Computed values

According to r2SCAN meta-GGA, Fe6GeGa (P-6m2) (remark: doubtful: it includes the strain energy of another functional's geometry) has an E_form of -0.06 eV per atom.
According to r2SCAN meta-GGA, Pt4MgGa5 (Cm) has a density of 11.58 g/cm3, a mean nearest-neighbor separation of 2.554 Å, a unit cell dimension a of 12.95 Å, a lattice parameter b of 4.229 Å, a length of lattice vector c of 7.316 Å and a conventional-cell β of 124.4 °.
At the HSE06 hybrid DFT level, Sn substituting for Al in WAlO4 (C2/m) (1 in 8) (remark: doubtful: the cells may differ in a second way, such as a distortion that only some of them made, so their differences needn't come from the stated change) shows a calculated largest gap near EF of 2.100 eV and a calculated occupied-unoccupied gap of 0.000 eV.
At the DFT-LDA level, a neutral N vacancy (V_{N}) in LiMgN (F-43m) (48-atom cell) (remark: doubtful) shows a total spin magnetic moment of the cell of 0.267 μ_B and a largest local spin magnetic moment μ_spin of 0.003 μ_B.
According to r2SCAN meta-GGA, a (10-11)-oriented surface of Pt4Ag (R-3m) (4.8 Å film) has a work function Φ of 5.59 eV.
According to r2SCAN meta-GGA, Na7PbLi8S8 (Cm) (far pair) has an E_int of the pair (< 0 for attraction) of -0.111 eV.
At the rVV10 level, CuAs2Se (P3m1) shows an E_form of -0.04 eV per atom.
At the DFT-LDA level, a (100)-oriented surface of MnFeSn4 (I422) (12.9 Å film) (remark: doubtful: it includes the strain energy of another functional's geometry) shows an E_surf of 1.34 J m-2.
At the HSE06 hybrid DFT level, an As atom occupying a Te lattice site (As_{Te}) in ordered Mg0.5Hg0.5Te (I-42d) (1 in 20) shows a calculated largest gap near EF of 1.510 eV and a calculated occupied-unoccupied gap of 0.000 eV.
At the HSE12 level, a Ta atom occupying a Mo lattice site (Ta_{Mo}) (site 3 of 3) in TiMo3S7Te (P3m1) (1 in 9) shows a total spin magnetic moment of the cell of 2.994 μ_B and a largest local spin magnetic moment μ_spin of 0.578 μ_B.
At the HSE06 hybrid DFT level, the (110) surface of SrGaP (Pnma) (7.7 Å film) shows a calculated VBM–CBM gap of 0.27 eV.
According to TASK, the (110) surface of Li4UO5 (I4/m) (9.5 Å film) has an electron affinity (EA) of 2.75 eV.
According to rev-vdW-DF2, neutral interstitial Se (Se_{i}) in GeSb2Se4 (R3m) (28-atom cell) has a calculated occupied-unoccupied gap of 0.000 eV.
According to PBE0, a neutral Ru vacancy (V_{Ru}) in ZrRu2Sn (P4/mmm) (32-atom cell) has a calculated occupied-unoccupied gap of 0.000 eV.
At the r2SCAN meta-GGA level, F substituting for N in δ′-NbN (P63/mmc) (1 in 18) shows a unit cell dimension a of 2.975 Å, a length of lattice vector c of 5.629 Å, a mean dopant-site bond length (CN = 6) of 2.320 Å and a relative variation of the volume per atom of 1.184 %.
According to BEEF-vdW, RhSn2 (I4/mcm) (remark: doubtful: it includes the strain energy of another functional's geometry) has an E_form of -0.35 eV per atom.
According to GGA-PBEsol, a (11-20)-oriented surface of Ru3Pt2Ni (P3m1) (4.1 Å film) has a work function Φ of 4.95 eV.
At the MACE-MPA-0 (machine-learned potential) level, Ni2Pt2Al3Si5 (Fmm2) shows a speed of sound (shear waves, polycrystal) of 2.658 km s⁻¹ and a Debye temperature (elastic) of 359.1 K.
At the HSE06 hybrid DFT level, the (11-20) surface of Rh2Zn4GeSi (P-6m2) (8.1 Å film) (remark: doubtful: it includes the strain energy of another functional's geometry) shows an E_surf of 1.26 J m-2.
At the GGA-PBEsol level, a 2D slab of MnS2 (remark: doubtful: the moment doesn't fit the electron count, so bands are partly filled on this k-mesh) shows a density of states within about 0.4 eV of the Fermi energy of 0.402 states/eV per atom, a degree of spin polarisation around EF of -27.07 % and a largest local spin magnetic moment μ_spin of 2.608 μ_B.
According to HSE06 hybrid DFT, an O atom occupying a S lattice site (O_{S}) (next to 1 Ga, 1 Mg and 2 Sc) in MgScGaS4 (Imma) (1 in 16) has a unit cell dimension a of 7.185 Å, a lattice parameter b of 7.307 Å, a length of lattice vector c of 10.41 Å, a mean dopant-site bond length (CN = 4) of 2.283 Å and a relative variation of the volume per atom of -3.044 %.
According to r2SCAN-L, NbPtPd4 (Cmmm) has a density of states within about 0.2 eV of the Fermi energy of 0.695 states/eV per atom.
At the r2SCAN meta-GGA level, Sc6FeRu8Sn3 (Cm) (middle pair) shows a density of states within about 0.4 eV of the Fermi energy of 0.562 states/eV per atom, a degree of spin polarisation around EF of -7.82 %, a total spin magnetic moment of the cell of 4.777 μ_B and a largest local spin magnetic moment μ_spin of 2.817 μ_B.
According to PET-MAD-S 1.6+D3(BJ) (machine-learned potential), KZnP (P63/mmc) has an E_form of -0.62 eV per atom.